DFT results

Fe2RhIr (P4/mmm) was studied in r²SCAN, where its unsigned on-site spin magnetic moment (Fe, w/ SOC) equals 3.38 Bohr magnetons.